{"compound": "aqueous conversion of [RuF3(OH)2(H2O)]⁻ (octahedral, triplet) to [RuF3(OH)2(H2O)]⁻ (octahedral, singlet)", "method": "r2SCAN-D4/SMD//B3LYP-D4 with no outer waters", "remark": "not checked against measurements", "standard Gibbs energy change at 25 °C [kJ/mol]": 68.2}